DFT results

crystal & space group & case & theory & remark & isotropic ²⁹Si hyperfine coupling a [MHz] & axial ²⁹Si hyperfine coupling b (A∥ = a + 2b) [MHz] \\
\hline
4H-CSi & - & Sc–B defect pair (Sc(Si)–B(Si)), 4H polytype, charge -1, spin 1/2, on the hexagonal site of Si and the quasi-cubic site of Si, about Cs symmetry, nucleus: Si with 4 C at 1.87 to 1.89 Å, 4.53 Å from the atom with the most spin, mean of 2 alike & PBEsol on HSE06 geometries & the isotropic part lacks core polarization & -8.08 & -2.04 \\
diamond cubic Si & Fd-3m & interstitial Ti, charge 0, spin 1, about C3v symmetry, nucleus: Si with 4 Si at 2.36 Å, 5.96 Å from the atom with the most spin, mean of 3 alike & HSE06 & the ground state is unsure; the isotropic part lacks core polarization & 5.69 & -0.08 \\
β-N4Si3 & - & substitutional Se impurity at the N site (Se(N)), charge +2, spin 1/2, on the N site with 3 Si at a mean 1.73 Å, about C3h symmetry, nucleus: Si with 4 N at 1.72 to 1.78 Å, 3.39 Å from the atom with the most spin, mean of 6 alike & PBEsol on HSE06 geometries & the isotropic part lacks core polarization & 5.35 & -0.46 \\
alpha-quartz O2Si & P3221 & Hf–Ge defect pair (Hf(Si)–Ge(Si)), charge -1, spin 1/2, about C1 symmetry, nucleus: Si with 4 O at 1.59 to 1.64 Å, 3.08 Å from the atom with the most spin & r²SCAN on HSE06 geometries & a lower, rearranged state exists; the isotropic part lacks core polarization & -19.2 & -2.26 \\